* Rh4Sb3Te5 (R3, #146): r²SCAN magnetization M 0.00 μB per atom
* CdOsO4 (Cmmm): r²SCAN magnetization M 0.00 μB per atom
* CsSc12As6Te9 (P-62m, #189): r2SCAN+rVV10 magnetization M 0.00 μB per atom
* Ba2Al2Si2O8Te (R-3, #148): r²SCAN magnetization M 0.00 μB per atom
* Ba2GaSbO6 (Fm-3m): HSE magnetization M 0.00 μB per atom
* Cs4Be3As2S2 (Cccm, #66): HSEsol magnetization M 0.00 μB per atom
* Y11CuW12O48 (P1, #1): r2SCAN+U (remark: the magnetic order is undecided) magnetization M 0.14 μB per atom
* RbTa7Mo2N10 (Amm2, #38): r2SCAN+rVV10 magnetization M 0.00 μB per atom
* Bi4Se2S (R-3m): r2SCAN+rVV10 magnetization M 0.00 μB per atom
* La47RuAl16 (I4/mmm, #139): GGA-PBEsol magnetization M 0.00 μB per atom
* La6Rh5 (P-31c, #163): r²SCAN magnetization M 0.00 μB per atom
* Rb3MoO5 (I4/mcm, #140): r2SCAN+U (remark: the magnetic order is undecided) magnetization M 0.11 μB per atom